Formula  Case  Functional  Electron drift mobility along the second-best axis at T = 300 K from AMSET [cm²/Vs]  Relative contribution of polar optical phonons to electron scattering in the pure crystal at 300 K [%]  Inverse electron lifetime due to polar phonons in the impurity-free crystal at 300 K [per ps]  AMSET-calculated mobility at 300 K for an electron concentration of 10¹⁹ cm⁻³ [cm²/Vs]  AMSET n-type conductivity at 300 K for n = 10¹⁹ cm⁻³ [S/cm]  n-type PF_max at 300 K (AMSET, best axis) [μW/(cm K²)]
LiNbO3-type zinc tin trioxide  temperature: 300, carriers: electrons, doping: 19  DFT (r2SCAN)  192  95  36.9  183  293  3.2